Simulation summary

TM predicts that Cd2RbCsP2 (P-3m1, trigonal) has a harmonic mean of the directional hole effective masses of 0.112 m0.
DFT (PBEsol) predicts that YSc4InN6 (Pmmm) has a harmonic mean of the directional hole effective masses of 0.396 m0, a G_Hill of 136.6 GPa, a Young's modulus (Voigt–Reuss–Hill average) of 332.9 GPa, a Poisson's ratio (Voigt–Reuss–Hill average) of 0.218 and a longitudinal acoustic velocity (polycrystalline average) of 8.365 km s⁻¹.